{"formula": "tantalum hemicarbide (Ta2C)", "sg": "P-3m1, #164", "case": "Sn diffusion via vacancies, on Ta's site, paired with a vacancy of Ta", "xc": "DFT-r2SCAN", "remark": "not checked against measurements; activation energies built on it missed their lab check", "migration barrier within the (001) plane [eV]": 4.48, "upper bound on the migration barrier for three-dimensional diffusion [eV]": 6.63, "E_saddle,max (solute hops) − E_min (solute–vacancy pair) [eV]": 4.48}
{"formula": "a rearranged form of amorphous SiO2 with free OH, after adsorbing 0.7 HF per nm²", "case": "1.45 nm² cell", "xc": "HSE06//r2SCAN+rVV10", "remark": "a rebuilt layer, which a real surface needn't reach; one patch of a glass that a learned potential made", "valence-band maximum (VBM) of the upper half-slab on the absolute vacuum scale [eV]": -9.42, "local LUMO energy in the slab's upper half (vacuum level as zero) [eV]": -1.87}